With r2SCAN, we obtain for NbTiBiO$_6$ (#1) (remark: signs depend on the cell's orientation) a second-harmonic coefficient (d33) of -0.85 pm/V, a second-harmonic coefficient (d23) of -0.50 pm/V, a second-harmonic coefficient (d12) of -0.32 pm/V and a second-harmonic coefficient (d13) of 0.08 pm/V.
Calculations on Tl$_3$VS$_4$ (thallium vanadium sulfide) (#217) with r2SCAN (remark: signs depend on the cell's orientation) yield a second-harmonic coefficient (d14) of 17.6 pm/V.
With r2SCAN, we obtain for SnBa$_2$OF$_6$ (#9) (remark: signs depend on the cell's orientation) a second-harmonic coefficient (d12) of 0.38 pm/V, a second-harmonic coefficient (d13) of -0.21 pm/V, a second-harmonic coefficient (d32) of -0.19 pm/V, a second-harmonic coefficient (d11) of 0.12 pm/V, a second-harmonic coefficient (d31) of 0.10 pm/V and a second-harmonic coefficient (d33) of -0.03 pm/V.
Calculations on Zn(NH$_3$)CO$_3$ (#33) with r2SCAN (remark: signs depend on the cell's orientation) yield a second-harmonic coefficient (d32) of 0.68 pm/V, a second-harmonic coefficient (d31) of -0.55 pm/V and a second-harmonic coefficient (d33) of 0.34 pm/V.
With r2SCAN, we obtain for ZnGa4As4S (R3m) (remark: signs depend on the cell's orientation) a second-harmonic coefficient (d33) of -91.0 pm/V, a second-harmonic coefficient (d22) of 69.4 pm/V and a second-harmonic coefficient (d31) of 39.8 pm/V.
Calculations on Al$_5$Sb$_3$Se$_3$ (#25) with r2SCAN (remark: signs depend on the cell's orientation) yield a second-harmonic coefficient (d31) of 28.3 pm/V, a second-harmonic coefficient (d32) of -26.3 pm/V and a second-harmonic coefficient (d33) of 6.45 pm/V.
With r2SCAN, we obtain for GaAsO$_3$ (#8) (remark: signs depend on the cell's orientation) a second-harmonic coefficient (d33) of -4.81 pm/V, a second-harmonic coefficient (d11) of 3.52 pm/V, a second-harmonic coefficient (d12) of 2.32 pm/V, a second-harmonic coefficient (d13) of 0.72 pm/V, a second-harmonic coefficient (d31) of -0.53 pm/V and a second-harmonic coefficient (d32) of 0.00 pm/V.
Calculations on MgMo$_2$O$_7$ (magnesium dimolybdate) (#4) with r2SCAN (remark: signs depend on the cell's orientation) yield a second-harmonic coefficient (d16) of 1.24 pm/V, a second-harmonic coefficient (d22) of 0.53 pm/V, a second-harmonic coefficient (d14) of -0.35 pm/V and a second-harmonic coefficient (d23) of 0.04 pm/V.
With r2SCAN, we obtain for MgAl2GeN4 (I-42m) (remark: signs depend on the cell's orientation) a second-harmonic coefficient (d14) of -1.68 pm/V.
With r2SCAN, we obtain for IrPS (#198) (remark: signs depend on the cell's orientation) a second-harmonic coefficient (d14) of -1.81 pm/V.
Calculations on AlPO$_4$ (aluminium phosphate) (#5) with r2SCAN (remark: signs depend on the cell's orientation) yield a second-harmonic coefficient (d22) of 0.12 pm/V, a second-harmonic coefficient (d16) of -0.10 pm/V, a second-harmonic coefficient (d23) of -0.05 pm/V and a second-harmonic coefficient (d14) of 0.03 pm/V.
Calculations on NbAg$_3$S$_4$ (#215) with r2SCAN (remark: signs depend on the cell's orientation) yield a second-harmonic coefficient (d14) of -3.26 pm/V.
With r2SCAN, we obtain for BeHgTe2 (Cm) (remark: signs depend on the cell's orientation) a second-harmonic coefficient (d11) of 90.9 pm/V, a second-harmonic coefficient (d32) of -77.9 pm/V, a second-harmonic coefficient (d13) of -66.2 pm/V, a second-harmonic coefficient (d33) of 59.7 pm/V, a second-harmonic coefficient (d12) of -49.3 pm/V and a second-harmonic coefficient (d31) of 42.8 pm/V.
With r2SCAN, we obtain for AsPS$_3$ (#46) (remark: signs depend on the cell's orientation) a second-harmonic coefficient (d33) of -29.3 pm/V, a second-harmonic coefficient (d32) of 2.93 pm/V and a second-harmonic coefficient (d31) of 2.40 pm/V.
With r2SCAN, we obtain for ordered GeTe$_{0.25}$Se$_{0.75}$ (#31) (remark: signs depend on the cell's orientation) a second-harmonic coefficient (d33) of 1299 pm/V, a second-harmonic coefficient (d31) of -561 pm/V and a second-harmonic coefficient (d32) of -12.3 pm/V.
With r2SCAN, we obtain for VInMg$_2$N$_4$ (#31) (remark: signs depend on the cell's orientation) a second-harmonic coefficient (d33) of -13.0 pm/V, a second-harmonic coefficient (d31) of 9.57 pm/V and a second-harmonic coefficient (d32) of 7.73 pm/V.
With r2SCAN, we obtain for cristobalite-type boron phosphate (#82) (remark: signs depend on the cell's orientation) a second-harmonic coefficient (d14) of 0.87 pm/V and a second-harmonic coefficient (d31) of 0.07 pm/V.
With r2SCAN, we obtain for Ag4RhF7 (F-43m) (remark: signs depend on the cell's orientation) a second-harmonic coefficient (d14) of -2.57 pm/V.
Calculations on InBiS$_3$ (#40) with r2SCAN (remark: signs depend on the cell's orientation) yield a second-harmonic coefficient (d33) of -15.6 pm/V, a second-harmonic coefficient (d32) of -4.66 pm/V and a second-harmonic coefficient (d31) of -1.22 pm/V.
Calculations on ordered Mg$_{0.5}$Cd$_{0.5}$Se (#160) with r2SCAN (remark: signs depend on the cell's orientation) yield a second-harmonic coefficient (d33) of -13.4 pm/V, a second-harmonic coefficient (d22) of 11.6 pm/V and a second-harmonic coefficient (d31) of 6.07 pm/V.
Calculations on SnCu$_2$BaSeS$_3$ (#1) with r2SCAN (remark: signs depend on the cell's orientation) yield a second-harmonic coefficient (d13) of 8.38 pm/V, a second-harmonic coefficient (d16) of -6.61 pm/V, a second-harmonic coefficient (d32) of 2.58 pm/V and a second-harmonic coefficient (d33) of 0.01 pm/V.
Calculations on SrS$_3$O$_9$ (#4) with r2SCAN (remark: signs depend on the cell's orientation) yield a second-harmonic coefficient (d23) of 2.06 pm/V, a second-harmonic coefficient (d22) of -1.36 pm/V, a second-harmonic coefficient (d14) of 0.42 pm/V and a second-harmonic coefficient (d16) of -0.10 pm/V.
With r2SCAN, we obtain for NaPO$_3$NH$_3$ (monosodium phosphoramidate) (#173) (remark: signs depend on the cell's orientation) a second-harmonic coefficient (d33) of -0.66 pm/V and a second-harmonic coefficient (d31) of -0.41 pm/V.
Calculations on Pb$_3$GeO$_5$ (#4) with r2SCAN (remark: signs depend on the cell's orientation) yield a second-harmonic coefficient (d22) of -2.70 pm/V, a second-harmonic coefficient (d14) of 1.07 pm/V, a second-harmonic coefficient (d23) of 0.48 pm/V and a second-harmonic coefficient (d16) of 0.11 pm/V.
Calculations on Sr$_2$NO$_6$H$_3$ (#189) with r2SCAN (remark: signs depend on the cell's orientation) yield a second-harmonic coefficient (d11) of -0.48 pm/V.
With r2SCAN, we obtain for RbSbB$_2$O$_6$ (#9) (remark: signs depend on the cell's orientation) a second-harmonic coefficient (d32) of -0.67 pm/V, a second-harmonic coefficient (d12) of -0.61 pm/V, a second-harmonic coefficient (d33) of 0.42 pm/V, a second-harmonic coefficient (d11) of -0.31 pm/V, a second-harmonic coefficient (d31) of 0.29 pm/V and a second-harmonic coefficient (d13) of 0.03 pm/V.
With r2SCAN, we obtain for V$_2$Ta$_2$SrO$_{11}$ (#8) (remark: signs depend on the cell's orientation) a second-harmonic coefficient (d11) of 4.09 pm/V, a second-harmonic coefficient (d12) of 1.32 pm/V, a second-harmonic coefficient (d13) of -1.13 pm/V, a second-harmonic coefficient (d32) of -0.74 pm/V, a second-harmonic coefficient (d31) of 0.62 pm/V and a second-harmonic coefficient (d33) of -0.13 pm/V.
Calculations on TaRhO$_4$ (#109) with r2SCAN (remark: signs depend on the cell's orientation) yield a second-harmonic coefficient (d31) of -37.2 pm/V and a second-harmonic coefficient (d33) of -33.8 pm/V.
Calculations on Hg$_2$GeSe$_4$ (#82) with r2SCAN (remark: signs depend on the cell's orientation) yield a second-harmonic coefficient (d14) of 120 pm/V and a second-harmonic coefficient (d31) of -38.6 pm/V.
Calculations on ordered RuSb$_{0.5}$As$_{1.5}$ (#6) with r2SCAN (remark: signs depend on the cell's orientation) yield a second-harmonic coefficient (d11) of 91.8 pm/V, a second-harmonic coefficient (d31) of 33.0 pm/V, a second-harmonic coefficient (d13) of -32.1 pm/V, a second-harmonic coefficient (d32) of 26.6 pm/V, a second-harmonic coefficient (d33) of 25.7 pm/V and a second-harmonic coefficient (d12) of -12.2 pm/V.
Calculations on ordered Mg$_{0.75}$Cd$_{0.25}$S (#215) with r2SCAN (remark: signs depend on the cell's orientation) yield a second-harmonic coefficient (d14) of 3.63 pm/V.
Calculations on Al$_2$ZnSe$_3$S (#1) with r2SCAN (remark: signs depend on the cell's orientation) yield a second-harmonic coefficient (d14) of -12.2 pm/V, a second-harmonic coefficient (d31) of 1.70 pm/V, a second-harmonic coefficient (d23) of -1.31 pm/V, a second-harmonic coefficient (d32) of -1.04 pm/V, a second-harmonic coefficient (d33) of -0.97 pm/V and a second-harmonic coefficient (d22) of -0.78 pm/V.